Computed values

crystal  system  method  remark  (+1/0) charge transition level above the VBM of amorphous Si₃N₄ [eV]  (0/-1) charge transition level above the VBM of amorphous Si₃N₄ [eV]
B on Si's site near the interface of SiO2 on Si3N4  0.8 Å into the amorphous SiO2 from interface 2, at a site bonded to 1 N + 3 O  r²SCAN  one site in one model; one charge is only metastable; the same calculation in HSE06 missed its lab check  -1.48  -0.10